Calculated properties

## fluorinated wurtzite ZnO(10-10) with 11.9 F per nm², surface Zn atom (bonded to 2 F and O, and to F of the adsorbate; 1.2 Å below the adsorbate-free surface's top heavy atom; one of 2 alike) beside reacted ClF3 (split into ClF2 (on O and Zn) and F (on Zn)), coverage 0.75 per nm²
r2SCAN+rVV10 results
remark: the surface is metastable, as it has a lower form; other products may be lower
shortest Zn–F bond length: 1.90 Å
d_max(Zn–F): 1.91 Å
Zn-O bond distance: 1.96 Å
distance from surface Zn to the bonded F atom of the adsorbate: 1.99 Å